| crystal | system | theory | remark | peak cross-section of the O K-edge absorption (1st of 2 peaks) [Mb] | peak cross-section of the O K-edge absorption (2nd of 2 peaks) [Mb] |
|---|---|---|---|---|---|
| non-crystalline InGaZnO4 | O atom (neighbours Ga at 1.87 Å (which has 4 O), In at 2.16 Å (5 O), Zn at 2.26 Å (5 O), In at 2.34 Å (5 O); 2.39 Å from the defect) at an O vacancy (charge +2; the missing O was bonded to 3 In and 1 Zn; nearest metals Zn at 1.7 Å, In at 2.2 Å, In at 2.3 Å, Ga at 3.1 Å and Ga at 3.3 Å), 1 eV broadening, energy scale calibrated to ZnO's measured peak | r2SCAN with half a core hole | not checked against measurements; a learned potential made the glass; includes a lasting rearrangement of the glass | 0.99 | 1.29 |